{"formula": "TaSi2", "sg": "#180", "case": "C40 structure", "xc": "RPBE", "lattice constant a [Å]": 4.826, "lattice constant c [Å]": 6.623, "observed": "a = 4.773, c = 6.552 Å (CrSi2 type)"}
{"formula": "ZB AlN containing 8.33% gallium and 8.33% yttrium (cation basis)", "case": "stress-free, one quasi-random Al40Ga4Y4N48 cell", "xc": "r2SCAN+rVV10", "remark": "not checked against measurements", "lattice constant a [Å]": 4.448}
{"formula": "layered hexagonal (held flat) ZnO with Na on 8.33% of the cation sites and Y on 8.33% of the cation sites", "case": "stress-free, one quasi-random Zn40Na4Y4O48 cell", "xc": "GGA-PBEsol", "remark": "not checked against measurements", "lattice constant a [Å]": 3.479, "lattice constant c [Å]": 4.544}
{"formula": "rs-ZnO with 4.17 cation% Na and 4.17 cation% Y", "case": "stress-free, one quasi-random Zn44Na2Y2O48 cell", "xc": "LDA", "remark": "not checked against measurements", "lattice constant a [Å]": 4.249}
{"formula": "polar orthorhombic (Pca21) ZrO2 with C on 1.56% of the anion sites and compensating vacancies on 1.56% of the O sites", "case": "stress-free, Zr32CO62 cell", "xc": "GGA-PBEsol", "remark": "not checked against measurements", "lattice constant a [Å]": 5.234, "lattice constant b [Å]": 5.071, "lattice constant c [Å]": 5.092}
{"formula": "(110) BaTiO3/BaSnO3 perovskite SL", "case": "2 and 2 cation planes in turn, stress-free, space group Pma2, pseudocubic axes a ≤ b", "xc": "LDA", "remark": "not checked against measurements", "lattice constant a [Å]": 4.001, "lattice constant b [Å]": 4.001, "lattice constant c [Å]": 4.059, "volume per formula unit [Å³]": 64.98, "mean bond angle at the anions that join octahedra [degrees]": 176.8}
{"formula": "rutile TiO2 with 1 Ti replaced by Pb and 2 by Ta in a supercell of 16 formula units", "case": "lowest arrangement found, stress-free, space group P1, the ideal rutile cell's axes a ≤ b", "xc": "LDA", "remark": "not checked against measurements; the rutile cell can't hold a distortion that may lower it", "lattice constant a [Å]": 4.612, "lattice constant b [Å]": 4.620, "lattice constant c [Å]": 2.986, "volume per formula unit [Å³]": 31.81, "largest deviation of a cell angle from 90° [degrees]": 0.7}
{"formula": "anatase TiO2:S (1 S_O per 16 f.u.)", "case": "stress-free, space group P1, the ideal anatase cell's axes a ≤ b", "xc": "GGA-PBEsol", "remark": "not checked against measurements; functionals give different space groups", "lattice constant a [Å]": 3.775, "lattice constant b [Å]": 3.807, "lattice constant c [Å]": 9.608, "volume per formula unit [Å³]": 34.52, "largest deviation of a cell angle from 90° [degrees]": 0.4}
{"formula": "zinc blende BeO doped with 4.17% Zn on the cation sites", "case": "stress-free, one quasi-random Be46Zn2O48 cell", "xc": "GGA-PBEsol", "remark": "not checked against measurements", "lattice constant a [Å]": 3.830}
{"formula": "BeSe", "sg": "#216", "xc": "GGA-PBEsol", "lattice constant a [Å]": 5.135, "observed": "a = 5.148 Å (zinc blende, 298 K)"}
{"formula": "zinc blende AlN with Ca on 2.08% of the cation sites and O on 2.08% of the anion sites", "case": "stress-free, one quasi-random Al47CaN47O cell", "xc": "r2SCAN+rVV10", "remark": "not checked against measurements", "lattice constant a [Å]": 4.381}
{"formula": "layered hexagonal (held flat) GaN with Be on 16.7% of the cation sites and Ge on 16.7% of the cation sites", "case": "stress-free, one quasi-random Ga32Be8Ge8N48 cell", "xc": "GGA-PBEsol", "remark": "not checked against measurements", "lattice constant a [Å]": 3.213, "lattice constant c [Å]": 4.787}
{"formula": "polar o-ZrO2 with 6.25% of the cations replaced by Sn", "case": "(001) film at -2% biaxial strain, one quasi-random Zr30Sn2O64 cell", "xc": "LDA", "remark": "not checked against measurements", "lattice constant a [Å]": 5.112, "lattice constant b [Å]": 4.914, "lattice constant c [Å]": 5.104}
{"formula": "rock salt Al0.75Sc0.25N with compensating vacancies on 2.08% of the cation sites and compensating vacancies on 2.08% of the N sites", "case": "stress-free, one quasi-random Al35Sc12N47 cell", "xc": "LDA", "lattice constant a [Å]": 4.142}
{"formula": "Al0.67Sc0.33N in the zinc blende structure with As on 8.33% of anion sites", "case": "stress-free, one quasi-random Al32Sc16N44As4 cell", "xc": "r2SCAN+rVV10", "remark": "not checked against measurements", "lattice constant a [Å]": 4.623}
{"formula": "Hf", "sg": "#194", "xc": "RPBE", "lattice constant a [Å]": 3.231, "lattice constant c [Å]": 5.106}
{"formula": "SrTiO3-based perovskite alloy with 6 Ca on the Sr sublattice and 6 Zr on the Ti sublattice per 8 formula units", "case": "one quasi-random cell, stress-free, space group P1, pseudocubic axes a ≤ b ≤ c", "xc": "LDA", "remark": "not checked against measurements", "lattice constant a [Å]": 3.926, "lattice constant b [Å]": 3.933, "lattice constant c [Å]": 3.957, "volume per formula unit [Å³]": 61.08}
{"formula": "zinc blende GaN with Zn on 16.7% of the cation sites and Sn on 16.7% of the cation sites", "case": "stress-free, one quasi-random Ga32Zn8Sn8N48 cell", "xc": "r2SCAN+rVV10", "remark": "not checked against measurements", "lattice constant a [Å]": 4.577}
{"formula": "layered hexagonal (held flat) GaN with Ca on 8.33% of the cation sites and Ti on 8.33% of the cation sites", "case": "clamped to the wurtzite phase's (0001) plane at -2% biaxial strain, one quasi-random Ga40Ca4Ti4N48 cell", "xc": "r2SCAN+rVV10", "remark": "not checked against measurements", "lattice constant a [Å]": 3.174, "lattice constant c [Å]": 5.256}
{"formula": "Ca,Mo-codoped polar orthorhombic HfO2 (Pca2₁) with 3.12% Ca and 3.12% Mo on the cation sites", "case": "stress-free, one quasi-random Hf30CaMoO64 cell", "xc": "r²SCAN", "remark": "not checked against measurements", "lattice constant a [Å]": 5.256, "lattice constant b [Å]": 5.035, "lattice constant c [Å]": 5.067}
{"formula": "wurtzite GaN with 8.33% Cr on the cation sublattice", "case": "stress-free, one quasi-random Ga44Cr4N48 cell", "xc": "r²SCAN", "remark": "not checked against measurements", "lattice constant a [Å]": 3.191, "lattice constant c [Å]": 5.183}
{"formula": "ZnO with 25% cation-site Cd doping in the layered-hexagonal (h-BN-type) phase, layers held planar", "case": "clamped to the wurtzite phase's (0001) plane at +3% biaxial strain, one quasi-random Zn36Cd12O48 cell", "xc": "r²SCAN", "remark": "not checked against measurements", "lattice constant a [Å]": 3.430, "lattice constant c [Å]": 4.750}
{"formula": "ZB GaN containing 4.17% strontium and 4.17% hafnium (cation basis)", "case": "stress-free, one quasi-random Ga44Sr2Hf2N48 cell", "xc": "LDA", "remark": "not checked against measurements", "lattice constant a [Å]": 4.514}
{"formula": "perovskite BaTiO3 with 2 La for Ba and 2 Sc for Ti in 8 formula units", "case": "one quasi-random cell, stress-free, space group Cm, pseudocubic axes a ≤ b ≤ c", "xc": "r2SCAN+rVV10", "remark": "not checked against measurements", "lattice constant a [Å]": 4.011, "lattice constant b [Å]": 4.011, "lattice constant c [Å]": 4.017, "volume per formula unit [Å³]": 64.62, "mean bond angle at the anions that join octahedra [degrees]": 171.7, "largest deviation of a cell angle from 90° [degrees]": 0.3}
{"formula": "rutile TiO2 with 2 Ti replaced by Y and 1 oxygen vacancy in a supercell of 8 formula units", "case": "lowest arrangement found, (110) film clamped to the lattice of RuO2, space group Cm, the ideal rutile cell's axes a ≤ b", "xc": "r2SCAN+rVV10", "remark": "not checked against measurements; the rutile cell may be better seen as another phase, as it has trigonal-prismatic sites; the rutile cell is partly reconstructed; for one orientation of the dopants; the film keeps a shear from its dopants' order", "lattice constant a [Å]": 4.610, "lattice constant b [Å]": 4.873, "lattice constant c [Å]": 3.112}
{"formula": "SrZrO3 perovskite with 1 W on Zr sites and 1 strontium vacancy per 8 f.u.", "case": "lowest arrangement found, stress-free, space group P1, pseudocubic axes a ≤ b ≤ c", "xc": "GGA-PBEsol", "remark": "not checked against measurements", "lattice constant a [Å]": 4.057, "lattice constant b [Å]": 4.063, "lattice constant c [Å]": 4.082, "volume per formula unit [Å³]": 67.28, "mean bond angle at the anions that join octahedra [degrees]": 158.3, "largest deviation of a cell angle from 90° [degrees]": 0.3}
{"formula": "rs-GaN with 12.5 cation% Be and 12.5 cation% Si", "case": "stress-free, one quasi-random Ga36Be6Si6N48 cell", "xc": "r2SCAN+rVV10", "remark": "not checked against measurements", "lattice constant a [Å]": 4.161}
{"formula": "layered hexagonal AlN alloyed with Sr and Ge (8.33% and 8.33% of the cation sublattice, respectively), flat layers imposed", "case": "stress-free, one quasi-random Al40Sr4Ge4N48 cell", "xc": "r²SCAN", "remark": "not checked against measurements", "lattice constant a [Å]": 3.378, "lattice constant c [Å]": 4.297}
{"formula": "zinc blende ZnO with Ti on 4.17% of the cation sites and compensating vacancies on 4.17% of the cation sites", "case": "stress-free, one quasi-random Zn44Ti2O48 cell", "xc": "r²SCAN", "remark": "not checked against measurements", "lattice constant a [Å]": 4.559}
{"formula": "layered hexagonal AlN alloyed with Mg and V (25% and 12.5% of the cation sublattice, respectively), flat layers imposed", "case": "stress-free, one quasi-random Al30Mg12V6N48 cell", "xc": "GGA-PBEsol", "remark": "not checked against measurements", "lattice constant a [Å]": 3.369, "lattice constant c [Å]": 4.180}
{"formula": "BaZrO3 perovskite with 1 Ba on Zr sites and 1 oxygen vacancy per 8 f.u.", "case": "lowest arrangement found, stress-free, space group P1, pseudocubic axes a ≤ b ≤ c", "xc": "GGA-PBEsol", "remark": "not checked against measurements", "lattice constant a [Å]": 4.188, "lattice constant b [Å]": 4.220, "lattice constant c [Å]": 4.223, "volume per formula unit [Å³]": 74.64, "mean bond angle at the anions that join octahedra [degrees]": 165.4, "largest deviation of a cell angle from 90° [degrees]": 0.3}
{"formula": "Cr-substituted GaN in the rocksalt structure (Cr cation-site fraction 4.17%)", "case": "stress-free, one quasi-random Ga46Cr2N48 cell", "xc": "GGA-PBEsol", "remark": "not checked against measurements", "lattice constant a [Å]": 4.217}